Calculations on Ag on Al's site in GaAl7N8 [Cm] (an ordered alloy, on the 2a site with 4 N neighbours at a mean 1.90 Å) with r2SCAN meta-GGA yield a distance from the Ag atom to its nearest neighbour, N (charge -2) of 2.24 Å and a displacement of the Ag atom from the lattice site (charge -2) of 0.14 Å.